BaSeO3 in P21/m by r²SCAN+rVV10 → volume 17.1 Å³/atom
NaCu2O3 in Cmmm by DFT (r2SCAN) → volume 11.7 Å³/atom
Be2SnS4 in I-4 by DFT (r2SCAN) → volume 19.1 Å³/atom
Ti3InH in R-3m by DFT (r2SCAN) → volume 14.5 Å³/atom
LuAgBi2 in P4/nmm by DFT (r2SCAN) → volume 25.7 Å³/atom
ZrSi2-type LuGe2 by DFT (r2SCAN) → volume 20.0 Å³/atom
LiAu5 in Cmmm by DFT (r2SCAN) → volume 16.8 Å³/atom
CsMgF3 in P6_3/mmc by DFT (r2SCAN) → volume 17.8 Å³/atom